DFT results

According to PET-MAD-S 1.6 (machine-learned potential), a neutral Te vacancy (site 1 of 5) in Mg4CdTe5 (R3m) (30-atom cell, from the pure elements) has a formation energy of 3.78 eV.
According to BEEF-vdW, neutral antisite Pb on the Hg sublattice in HgSn2PbTe4 (P2/m, monoclinic) (32-atom simulation cell) has a density of states within about 0.4 eV of the Fermi level of 0.304 states/eV per atom.
At the HSE06 level, the (100) surface of InTl4Br5 (I4/m, tetragonal) (20.7 Å thick film) shows an electron affinity of 2.77 eV.
At the HSE06 level, BaPbCl4 (P4/mmm) shows a calculated smallest direct gap of 4.772 eV.
At the r2SCAN level, the (001) surface of NbTi2CN2 (I4/mmm, tetragonal) (12.8 Å thick film) shows a mean distance to the nearest neighbour of 2.106 Å, a distance between the film's outermost nuclei of 10.93 Å and a shortest distance between two atoms of 2.036 Å.
According to LC-ωPBE, a Te atom occupying a Cl lattice site (2-fold site) in NbCl3I (C2/m, monoclinic) (1/18 substitution) (remark: doubtful) has a calculated widest gap near the Fermi level of 5.546 eV.
At the LDA level, the (11-20) surface of BaSrCuGe (R3m) (6.5 Å film) shows a calculated band gap of 0.00 eV.
According to PBEsol, SnRh2Cr (P4/mmm, tetragonal) has a density of states within about 0.4 eV of the Fermi level of 0.765 states/eV per atom, a spin polarisation near the Fermi level of 55.16 % and a largest spin moment on one atom of 3.163 μB.
According to HSEsol+SOC, the (11-20) surface of BaSiF6 (R-3m) (14.4 Å film) (remark: doubtful: it includes the strain energy of another functional's geometry) has a surface energy of 0.29 J/m².
According to HSE06, an I atom occupying a Te lattice site in stannite-type ZnCu2SiTe4 (1/16 substitution) has a calculated widest gap near the Fermi level of 0.467 eV and a calculated gap between filled and empty levels of 0.000 eV. In the lab, undoped ZnCu2SiTe4 (tetragonal, I-42m) shows a band gap of 1.47 eV.
At the HSE06 level, BiIn2O5 (C2/c, monoclinic) (remark: doubtful: the average over energy may be far from the value at the Fermi level itself, and can even change the other way) shows a density of states within about 0.4 eV of the Fermi level of 0.180 states/eV per atom.
At the PBEsol+DMFT level, NiIr2Fe (I-4m2, tetragonal) shows a largest lasting moment of a d shell in the paramagnet of 1.562 μB, a largest instantaneous moment of a d shell of 2.267 μB and a mass enhancement of the quasiparticles of 2.375.
According to PET-OMat-S+D3(BJ) (machine-learned potential), Zr substituting for Ti in TiAuAl (F-43m) (1 in 8) has a substitution energy of -0.23 eV.
According to r2SCAN, a C atom occupying an O lattice site (5-fold site) in Ru2Ba3KO9 (P-3m1, trigonal) (1/18 substitution) (remark: not the ground state) has a substitution energy of 4.89 eV.
At the OFR2 level, neutral antisite Sc on the Au sublattice (8-fold site) in InAu3Sc4 (R-3m, rhombohedral) (32-atom supercell, elemental reference states) (remark: doubtful: it includes the strain energy of another functional's geometry) shows a formation energy of 2.28 eV.
According to HSE06, CdZnCu4Ge2Se8 (Amm2, orthorhombic) has a calculated band gap of 0.84 eV.